According to derived from r²SCAN and from Eliashberg theory (on PBEsol's linear response), HfTiZn in I4mm has a μ₀H_c(0 K) of 29 mT.
At the derived from r²SCAN and from Eliashberg theory (on PBEsol's linear response) level, LiRuSnZr in F-43m, cubic shows a μ₀H_c(0 K) of 130 mT.